bare NiAl(110) surface, surface Ni atom (bonded to 6 Al and 3 Ni, and to C of the adsorbate; level with the adsorbate-free surface's top heavy atom; one of 2 alike) beside reacted CF2 (split into CF (on Al and Ni) and F (on Al)), at a coverage of 1.08/nm² / r2SCAN ΔSCF on r2SCAN+rVV10 geometries (remark: its lab check passed, but had no case like this; other products may be lower) / nickel 2p3/2 electron binding energy below the Fermi level after calibration against a single experimental peak 852.83 eV / binding energy offset of the nickel 2p3/2 photoemission peak from the substrate's own peak -0.04 eV / ΔBE_initial(Ni 2p3/2) vs. substrate peak 0.04 eV / final-state contribution to the Ni 2p3/2 core-level shift relative to the substrate peak -0.08 eV
pristine (010) facet of Pnma NiSi (smallest lattice constant b), surface Ni atom (bonded to 5 Si, and to Ga of the adsorbate; 0.1 Å below the adsorbate-free surface's top heavy atom) beside intact adsorbed GaMe3, at a coverage of 0.89/nm² / RPBE ΔSCF on r2SCAN+rVV10 geometries (remark: its lab check passed, but had no case like this; the thin slab distorts; the surface is metastable, as it has a lower form; its calibration, in a metal, may not carry over; at best metastable, as a reacted form is lower) / nickel 2p3/2 electron binding energy below the Fermi level after calibration against a single experimental peak 853.10 eV
adsorbate-free Ni (100) facet / RPBE ΔSCF on r2SCAN+rVV10 geometries (remark: its calibration, in a metal, may not carry over) / bulk Ni 2p3/2 binding energy (interior line, referenced to the Fermi level, calibrated to one measured line) 852.08 eV